{"formula": "Rh_Si in NiSi(111) (Ni/Si-terminated, site depth 4.9 Å)", "case": "b < a < c setting", "xc": "rev-vdW-DF2", "height h of Rh above the top atoms of the bare surface [Å]": -4.56, "Δr(Rh) relative to the lattice site [Å]": 0.47, "closest rhodium–silicon contact distance [Å]": 2.44, "closest rhodium–nickel contact distance [Å]": 2.48, "Bader net atomic charge Q(Rh) [e]": -0.44, "greatest distance moved by a host atom [Å]": 0.57}